First-principles data

According to r2SCAN, the F-43m phase of GaP with C-for-Ga substitution at 6.25% of the Ga positions (doping level 1.5×10²¹ cm⁻³) (neutral dopants arranged periodically, fixed undoped r2SCAN cell, without spin-orbit interaction) (remark: not checked against measurements) has a shift of the valence band edge on doping (aligned at the host's cores) of -0.057 eV, a spectral weight kept by the valence band edge of 92 % and a share of the valence band edge on C of 0.9 %.
At the TASK on r²SCAN geometries level, antimony-doped Zn2SnO4 (P4122) with Sb substituting on 6.25% of Sn sites (7.7×10²⁰ cm⁻³) (neutral dopants arranged periodically, fixed undoped r2SCAN cell, without spin-orbit interaction) (remark: not checked against measurements) shows a shift of the valence band edge on doping (aligned at the host's cores) of -0.030 eV, a spectral weight kept by the valence band edge of 99 %, a share of the valence band edge on Sb of 0.0 %, a shift of the conduction band edge on doping (aligned at the host's cores) of -0.122 eV, a spectral weight kept by the conduction band edge of 98 % and a share of the conduction band edge on Sb of 4.5 %.
According to r2SCAN, AlN (P63mc) with Ga on 2.78% of the Al sites (1.3×10²¹ cm⁻³) (periodic array of neutral dopants, at the undoped r2SCAN lattice, no spin-orbit coupling) (remark: not checked against measurements) has a shift of the valence band edge on doping (aligned at the host's cores) of 0.014 eV, a spectral weight kept by the valence band edge of 99 %, a share of the valence band edge on Ga of 1.1 %, a shift of the conduction band edge on doping (aligned at the host's cores) of -0.064 eV, a spectral weight kept by the conduction band edge of 99 % and a share of the conduction band edge on Ga of 3.5 %.
At the r2SCAN level, AlAs (F-43m) with Te replacing 3.12% of the As atoms (6.8×10²⁰ cm⁻³) (neutral dopants arranged periodically, fixed undoped r2SCAN cell, without spin-orbit interaction) (remark: not checked against measurements) shows a shift of the valence band edge on doping (aligned at the host's cores) of -0.049 eV, a spectral weight kept by the valence band edge of 100 %, a share of the valence band edge on Te of 2.8 %, a shift of the conduction band edge on doping (aligned at the host's cores) of -0.050 eV, a spectral weight kept by the conduction band edge of 99 % and a share of the conduction band edge on Te of 2.7 %.
At the HSE06 on r²SCAN geometries level, the F-43m phase of InAs with Sb-for-As substitution at 6.25% of the As positions (doping level 1.1×10²¹ cm⁻³) (neutral dopants in a periodic supercell, lattice constants fixed at the undoped r2SCAN+rVV10 values, without SOC) (remark: not checked against measurements) shows a shift of the valence band edge on doping (aligned at the host's cores) of 0.064 eV, a spectral weight kept by the valence band edge of 97 %, a share of the valence band edge on Sb of 10 %, a shift of the conduction band edge on doping (aligned at the host's cores) of 0.097 eV, a spectral weight kept by the conduction band edge of 98 % and a share of the conduction band edge on Sb of 2.8 %.
At the LAK on r²SCAN geometries level, SnO2 (tetragonal, P42/mnm) with 1.04% Se occupancy of the O site (5.7×10²⁰ cm⁻³) (supercell with periodic neutral dopants, lattice constants from r2SCAN for the undoped host, m site, no spin-orbit) (remark: not checked against measurements; another form is close in energy, and other methods may prefer it) shows a shift of the valence band edge on doping (aligned at the host's cores) of -0.039 eV, a spectral weight kept by the valence band edge of 91 %, a share of the valence band edge on Se of 0.8 %, a shift of the conduction band edge on doping (aligned at the host's cores) of 0.060 eV, a spectral weight kept by the conduction band edge of 98 % and a share of the conduction band edge on Se of 0.9 %.
According to LAK on r²SCAN geometries, ZnSe (F-43m) with N replacing 3.12% of the Se atoms (6.9×10²⁰ cm⁻³) (neutral dopants arranged periodically, fixed undoped r2SCAN cell, without spin-orbit interaction) (remark: not checked against measurements) has a shift of the valence band edge on doping (aligned at the host's cores) of 0.030 eV, a spectral weight kept by the valence band edge of 96 %, a share of the valence band edge on N of 3.2 %, a shift of the conduction band edge on doping (aligned at the host's cores) of -0.143 eV, a spectral weight kept by the conduction band edge of 93 % and a share of the conduction band edge on N of 2.8 %.
At the r2SCAN level, α-Ga2O3 (R-3c) with Cl on 1.04% of the O sites (6.5×10²⁰ cm⁻³) (periodic array of neutral dopants, at the undoped r2SCAN lattice, no spin-orbit coupling) (remark: not checked against measurements) shows a shift of the valence band edge on doping (aligned at the host's cores) of -0.012 eV, a spectral weight kept by the valence band edge of 98 %, a share of the valence band edge on Cl of 0.8 %, a shift of the conduction band edge on doping (aligned at the host's cores) of 0.002 eV, a spectral weight kept by the conduction band edge of 99 % and a share of the conduction band edge on Cl of 0.5 %.